Compound; Space group; System; Functional; Remark; Result; measured
Sr-Mg-Bi compound SrMg2Bi2; P-3m1, trigonal; (11-20) slab, d_slab = 7.3 Å; PET-OMAD-S (machine-learned potential); -; surface energy 0.56 J/m2; -
Ga2TeSe; -; neutral Ga vacancy (next to 1 Ga and 3 Se) in a sheet, 64-atom cell; DFT (PBE); -; "calculated widest gap near the Fermi level 0.563 eV; calculated gap between filled and empty levels 0.000 eV"; -
KH; Fm-3m; (110) surface, 11.9 Å film; rev-vdW-DF2; -; electron affinity 1.34 eV; -
lithium strontium aluminum phosphide LiSrAl3P4; P-43m, cubic; -; HSE06@PBE; -; calculated band gap 2.18 eV; -
Mn-Cu compound Mn4Cu; R-3m, rhombohedral; (10-11) slab, d_slab = 4.2 Å; r2SCAN meta-GGA; doubtful; work function 4.59 eV; -
vanadium(IV) oxide; -; slab cut parallel to the (100) plane, thickness ~9 Å, S replacing the outermost O atoms; DFT (PBEsol); -; "density of states within about 0.2 eV of the Fermi level 0.433 states/eV per atom; spin polarisation near the Fermi level 60.04 %; largest spin moment on one atom 1.035 μB"; -
Ge4Si; C2/m; Bi substituting for Ge (site 2 of 4), 1 in 24; DFT (PBE); -; calculated gap between filled and empty levels 0.000 eV; -
α-quartz SiO2; P3221; (0001) surface, 10.9 Å film; r2SCAN+D3(BJ); -; ionization potential 8.69 eV; SiO2 (amorphous): ionisation energy = 9.4 eV
Ca-Ag-Bi compound CaAg4Bi2; R-3m, rhombohedral; (10-10) slab, d_slab = 5.6 Å; DFT (PBE); -; work function 4.11 eV; -
scheelite-type PbWO4; I41/a; (001) surface, 11.9 Å film; DFT (PBEsol); -; surface energy 0.29 J/m2; -
Hf5CN4(001) surface; I4/m, tetragonal; d_slab = 4.6 Å; DFT (PBE); -; "mean distance to the nearest neighbour 2.210 Å; distance between the film's outermost nuclei 2.422 Å; shortest distance between two atoms 2.197 Å"; -
scandium indium nitride Sc3In2N5; Immm, orthorhombic; -; MACE-MPA-0 (machine-learned potential); -; formation energy -1.04 eV/atom; -
Ta-Al compound TaAl12; Im-3, cubic; (001) slab, d_slab = 11.5 Å; DFT (PBEsol); -; density of states within about 0.2 eV of the Fermi level 0.427 states/eV per atom; -
SnBi2S3; Immm; -; DFT (PBE); -; volume 25.3 Å³/atom; -
Bi2Sb2SeTe5; -; isolated sheet; DFT-LDA; -; electron affinity 4.81 eV; -
zirconium titanium nitride ZrTiN2; R-3m, rhombohedral; -; DFT (PBE); -; "lattice constant a 3.139 Å; lattice constant c 15.29 Å; density 6.382 g/cm³; mean distance to the nearest neighbour 2.192 Å; shortest distance between two atoms 2.169 Å"; -